Task: estimate the a collision-limit estimate on ωB97M(2)//PBE0-D3(BJ) with Lindemann falloff result for the gas-phase reaction Rh(EtCp)(cod) → Rh(EtCp) + cod (cod: 1,5-cyclooctadiene) (remark: not checked against measurements; the products need a change of spin).
Answer: log10 of an upper bound on the rate constant in s⁻¹ (300 °C, in 100 Pa of N2) -15.0

Task: estimate the a collision-limit estimate on ωB97M(2)//PBE0-D3(BJ) with Lindemann falloff result for the gas-phase reaction WOCl3 → WOCl2 + Cl (remark: not checked against measurements; a ground state's spin is unsure).
Answer: log10 of an upper bound on the rate constant in s⁻¹ (300 °C, in 100 Pa of N2) -17.2

Q: What does a collision-limit estimate on r²SCAN-D4//PBE0-D3(BJ) with Lindemann falloff give for the gas-phase reaction MoO2(acac)2 → MoO(acac)2 + O (acac: acetylacetonate) (remark: not checked against measurements; a ground state's spin is unsure; the products need a change of spin)?
A: The log10 of an upper bound on the rate constant in s⁻¹ (300 °C, in 100 Pa of N2) is -35.6.

Q: What does a collision-limit estimate on PBE0-D3(BJ) with Lindemann falloff give for the gas-phase reaction SiCl3OCH3 → SiCl3OCH2 + H (remark: not checked against measurements)?
A: The log10 of an upper bound on the rate constant in s⁻¹ (300 °C, in 100 Pa of N2) is -18.8.

Q: What does a collision-limit estimate on r²SCAN-D4//PBE0-D3(BJ) with Lindemann falloff give for the gas-phase reaction Al(CH3)ClF → Al(CH3)F + Cl (remark: not checked against measurements)?
A: The log10 of an upper bound on the rate constant in s⁻¹ (300 °C, in 100 Pa of N2) is -28.3.

Task: estimate the a collision-limit estimate on r²SCAN-D4//PBE0-D3(BJ) with Lindemann falloff result for the gas-phase reaction CF3CHCHC(CF3)O → CF2CHCHC(CF3)O + F (remark: not checked against measurements).
Answer: log10 of an upper bound on the rate constant in s⁻¹ (300 °C, in 100 Pa of N2) -19.6

Task: estimate the a collision-limit estimate on ωB97M-V//PBE0-D3(BJ) with Lindemann falloff result for the gas-phase reaction Al(N(CH3)2)F2 → AlF2 + N(CH3)2 (remark: not checked against measurements).
Answer: log10 of an upper bound on the rate constant in s⁻¹ (300 °C, in 100 Pa of N2) -16.4

Task: estimate the a collision-limit estimate on r²SCAN-D4//PBE0-D3(BJ) with Lindemann falloff result for the gas-phase reaction SiClF3 → SiF3 + Cl (remark: not checked against measurements).
Answer: log10 of an upper bound on the rate constant in s⁻¹ (300 °C, in 100 Pa of N2) -27.3

Task: estimate the a collision-limit estimate on ωB97M-V//PBE0-D3(BJ) with Lindemann falloff result for the gas-phase reaction Al(hfac)Cl2 → AlCl2 + hfac (hfac: hexafluoroacetylacetonate) (remark: not checked against measurements).
Answer: log10 of an upper bound on the rate constant in s⁻¹ (300 °C, in 100 Pa of N2) -31.3

Task: estimate the a collision-limit estimate on PBE0-D3(BJ) with Lindemann falloff result for the gas-phase reaction Ru(PhEt)(chd) → Ru(PhEt) + chd (PhEt: ethylbenzene, chd: 1,3-cyclohexadiene) (remark: not checked against measurements; the products need a change of spin).
Answer: log10 of an upper bound on the rate constant in s⁻¹ (300 °C, in 100 Pa of N2) -10.5

Task: estimate the a collision-limit estimate on CCSD(T)//PBE0-D3(BJ) with Lindemann falloff result for the gas-phase reaction CH3N(CH3)CH2CHNCH3 → CH3NCHCH2 + N(CH3)2 (remark: not checked against measurements).
Answer: log10 of an upper bound on the rate constant in s⁻¹ (300 °C, in 100 Pa of N2) -5.8

Q: What does a collision-limit estimate on CCSD(T)//PBE0-D3(BJ) with Lindemann falloff give for the gas-phase reaction cyclo[C(CH3)CH2CH2CHCHCH] → cyclo[C(CH3)CHCH2CHCHCH] + H (remark: not checked against measurements)?
A: The log10 of an upper bound on the rate constant in s⁻¹ (300 °C, in 100 Pa of N2) is -12.7.

Task: estimate the a collision-limit estimate on r²SCAN-D4//PBE0-D3(BJ) with Lindemann falloff result for the gas-phase reaction WOI3 → WOI2 + I (remark: not checked against measurements).
Answer: log10 of an upper bound on the rate constant in s⁻¹ (300 °C, in 100 Pa of N2) -7.6

Q: What does a collision-limit estimate on CCSD(T)//PBE0-D3(BJ) with Lindemann falloff give for the gas-phase reaction RhF5 → RhF4 + F (remark: not checked against measurements; a large T1 diagnostic)?
A: The log10 of an upper bound on the rate constant in s⁻¹ (300 °C, in 100 Pa of N2) is 2.0.

Task: estimate the a collision-limit estimate on ωB97M-V//PBE0-D3(BJ) with Lindemann falloff result for the gas-phase reaction CH3CH(CH3)NCCH2 → CH3CHCH3 + CH2CN (remark: not checked against measurements).
Answer: log10 of an upper bound on the rate constant in s⁻¹ (300 °C, in 100 Pa of N2) -1.2

Q: What does transition-state theory on PBE0-D3(BJ)//ωB97M-V with Lindemann falloff give for the gas-phase reaction MoH2Cp2 → MoCp2 + H2 (remark: the same calculation in ωB97M-V missed its lab check on main-group rates; a bond opens before this saddle, over an unknown barrier; the products need a change of spin)?
A: The log10 of an upper bound on the rate constant in s⁻¹ (300 °C, in 100 Pa of N2) is 1.2.